When Pb substituting for Bi in BiVS4 (P-6m2) (1 in 4) is calculated with r²SCAN+rVV10, the density of states within about 0.4 eV of the Fermi level is 0.655 states/eV per atom.
In experiments on AgCsCl2 (Cmcm), the optical gap is 4.38 eV (powder, indirect, microcrystals grown with NaCl additive (Na/Ag = 0.5), Tauc plot). We ran PBE+D3(BJ) on tetragonal AgCsCl2 and found that its calculated band gap is 2.2 eV.